Compound, Space group, System, Theory, Result
barium strontium hafnium oxide BaSr2Hf3O9, "P4/mmm, tetragonal", -, DFT-PBEsol, elastic constant C33 367.1 GPa; elastic constant C44 85.49 GPa; Poisson's ratio (Hill average) 0.248; longitudinal speed of sound in a polycrystal 6.331 km/s; transverse speed of sound in a polycrystal 3.663 km/s; elastic Debye temperature 503.3 K
Al4Te2SeS, "P3m1, trigonal", with the lattice vectors of Ga4Te2SeS, PBE+D3(BJ), elastic constant C33 41.14 GPa; elastic constant C44 13.24 GPa
Li2CaSrH6, P4/mmm, -, DFT-PBEsol, elastic constant C33 126.0 GPa; elastic constant C44 49.31 GPa
cadmium mercury sulfide CdHgS2, "P3m1, trigonal", -, DFT-PBEsol, elastic constant C33 93.99 GPa; elastic constant C44 13.96 GPa; Poisson's ratio (Hill average) 0.377; longitudinal speed of sound in a polycrystal 3.645 km/s; transverse speed of sound in a polycrystal 1.622 km/s; elastic Debye temperature 186.0 K